* non-crystalline InGaZnO4 formed by cooling at 270 kelvin per picosecond, O atom (bonded to 1 In and 2 Zn; 3.85 Å from the defect) at interstitial H (charge -1; as H on metal; nearest metals Zn at 1.6 Å, Ga at 2.4 Å, Ga at 2.6 Å, Zn at 3.3 Å and Zn at 3.4 Å): r²SCAN (remark: such values missed their lab check; a learned potential made the glass; usually not the lowest form at this charge; includes a lasting rearrangement of the glass) ¹⁷O quadrupolar coupling constant C_Q 4.52 MHz, quadrupolar asymmetry 0.50